r²SCAN+U predicts that tetragonal RbHoTe4 (#125) (remark: 4f moments left out) has a total magnetic moment per atom of 0.00 μB/atom.
r²SCAN gives tetragonal Tc2Ge (#139) a total magnetic moment per atom of 0.00 μB/atom.